First-principles data

Q: What does LAK on r2SCAN geometries give for an O atom (bonded to 1 In and 3 Zn; 3.79 Å from the defect) at an O vacancy holding one H (charge -1; as H on metal; the missing O was bonded to 4 Zn; nearest metals Zn at 1.1 Å, Zn at 1.6 Å, Zn at 2.2 Å, Zn at 3.2 Å and Zn at 3.3 Å) in a-In–Ga–Zn–O with cation ratio In:Ga:Zn = 1:1:4 (remark: such values missed their lab check; a learned potential made the glass; metals trap two of the electrons, and in HSE06 such forms are almost never as stable as charge +1; includes a lasting rearrangement of the glass)?
A: The NQCC C_Q for ¹⁷O is -1.09 MHz.

Task: estimate the DFT-r2SCAN result for an O atom (bonded to 2 Ga and 2 Zn; 2.44 Å from the defect) at an O vacancy (charge 0; the missing O was bonded to 1 In, 1 Ga and 2 Zn; nearest metals Ga at 1.8 Å, In at 2.3 Å, Zn at 2.5 Å, Zn at 2.5 Å and Zn at 3.2 Å) in amorphous InGaZnO4 (remark: not checked against measurements; a learned potential made the glass; with the core hole its sign may differ).
Answer: initial-state oxygen 1s core-electron binding energy minus its mean value in the film without defects 0.14 eV and initial-state chemical shift of the O 1s XPS binding energy from the same atom's defect-free value 0.40 eV

Q: What does DD-r2SCAN give for Pd on Si's site in beta-Si3N4 in P63/m (net spin 3 μB at charge -1 and 2 μB at charge -2) (remark: the spin is unsure)?
A: The generalised configuration coordinate offset ΔQ between the -1 and -2 charge states is 2.17 amu^½ Å and the largest single-atom relaxation between charge states -1 and -2 is 0.18 Å.

Task: estimate the optB88-vdW//rev-vdW-DF2 result for SiHF* → SiH* + F* on the Mo/Si-terminated (110) surface of tetragonal MoSi2 (remark: the same calculation in rev-vdW-DF2 missed its lab check).
Answer: activation energy from the adsorbed reactant 0.77 eV

Task: estimate the r2SCAN+rVV10 result for tetrakis(dimethylamido)hafnium adsorbed on a full inhibitor layer of bis(dimethylamino)dimethylsilane (bound by SiMe2(NMe2)2 + H* → SiC4H12N* + C2H7N; 1.8 per nm²), less one molecule per cell, on amorphous Al2O3 with 7.2×10¹⁴ OH/cm² (lateral cell area: 1.11 nm²) (remark: crowded by its periodic images; one patch of a glass that a learned potential made; the slab has a lower form).
Answer: closest approach of the molecule's N to any surface H atom 2.09 Å, closest approach of the molecule's Hf to any surface O atom 2.33 Å, Δz of the precursor's Hf from the undisturbed layer's top heavy atom, positive above it -0.2 Å and net molecular charge in the adsorbed state (Bader partitioning) 0.01 e

Task: estimate the ωB97M-V//ωB97X-D3(BJ) result for gaseous Ta(NtBu)Br (name: bromo(tert-butylimido)tantalum).
Answer: Ta 5d character of the added electron's orbital in the geometry-optimised anion 97 % and rms radius of the added electron's orbital at the anion equilibrium geometry 1.3 Å

Q: What does DFT-HSE06 give for a Mg atom occupying a B lattice site (Mg_B) in zinc-blende boron phosphide?
A: The d_min(Mg–P), q = +1 is 2.26 Å, the Mg dopant offset from the lattice site at q = +1 is 0.15 Å, the d_min(Mg–P), q = 0 is 2.25 Å, the Mg dopant offset from the lattice site at q = 0 is 0.06 Å, the d_min(Mg–P), q = -1 is 2.23 Å and the Mg dopant offset from the lattice site at q = -1 is 0.02 Å.

Task: estimate the HSE06 on r2SCAN geometries result for an O atom (bonded to 1 Ga and 3 Zn; 2.77 Å from the defect) at interstitial H (charge +1; as a hydroxyl; nearest metals Zn at 2.2 Å, Zn at 2.4 Å, Zn at 2.5 Å, Ga at 2.7 Å and Zn at 2.9 Å) in a-GaZnO (Ga:Zn = 2:1) (remark: such values missed their lab check; a learned potential made the glass).
Answer: NQCC C_Q for ¹⁷O -4.17 MHz

Task: estimate the harmonic transition-state theory on r2SCAN+rVV10//rev-vdW-DF2 result for chlorine abstraction from CpTiCl3* by Al(CH3)2Cl* to yield CpTiCl2* and Al(CH3)2Cl2* on the Al-terminated (110) surface of γ-TiAl (remark: the same calculation in rev-vdW-DF2 missed its lab check on barriers; the energy of spin polarization is rev-vdW-DF2's; the program warned about an electronic state; only an estimate, as no saddle converged; the slab's lower magnetic state isn't used; further bonds break past the saddle).
Answer: log10(k_rev/s⁻¹) at 300 °C, per site at unit coverages 3.4

Q: What does r2SCAN+rVV10 give for the reaction HfCl4 → HfCl3* + Cl* (dissociative adsorption) on bare Al(111) surface (1.10 nm² slab cell) (remark: this method missed its lab check on barriers)?
A: The Ea from the adsorbed state is 0.38 eV, the saddle-point energy relative to the separated reactants is -0.50 eV, the barrier for the reverse reaction is 0.06 eV and the overall reaction barrier, maximum energy rise from any state to a subsequent state is 0.38 eV.

Task: estimate the rev-vdW-DF2 result for the (110) facet of NiAl, Al/Ni-terminated, with adsorbed CH3CH(CH2)CH3 (simulation cell of 0.94 nm² in the surface plane).
Answer: Φ(θ = 4.3 nm⁻²) 4.07 eV, mean net charge per adsorbate from Bader analysis, coverage 4.3 per nm² -0.64 e, Φ(θ = 5.3 nm⁻²) 4.04 eV and mean net charge per adsorbate from Bader analysis, coverage 5.3 per nm² -0.63 e

Q: What does r2SCAN+rVV10 on rescaled r2SCAN geometries give for H bound to a monovacancy in copper in #225 (H coordinated by 5 Cu, vacancy formation energy included, H referenced to gas-phase H2) (remark: not checked against measurements)?
A: The dissolution energy neglecting zero-point vibrations is 1.38 eV and the solution energy with zero-point vibrational energy (ZPVE) evaluated at the r2SCAN level is 1.39 eV.